Ba1 H6 Ni1 Zn1 [#187] by TASK -> computed bandgap 0.00 eV
Ca3MgAg2 [P4/mmm] by r²SCAN -> computed bandgap 0.00 eV
Al1 As1 Ca2 O6 [#225], at the lattice parameters of Sr2AlAsO6 by DD-r2SCANH -> computed bandgap 4.61 eV
Br3 Sn1 Tl1 [#148] by rVV10 -> computed bandgap 2.23 eV
Y6SbAs3Se2 [C2] by vdW-DF2 -> computed bandgap 0.00 eV
TbSH [P4/nmm] by PBEsol+SOC -> computed bandgap 0.00 eV
C5 Mo2 Si3 [#160], -1% [0001] uniaxial strain by GGA-PBEsol -> computed bandgap 0.00 eV
Ru1 Ta3 [#223], at the lattice parameters of Mo3Ru by HSE -> computed bandgap 0.00 eV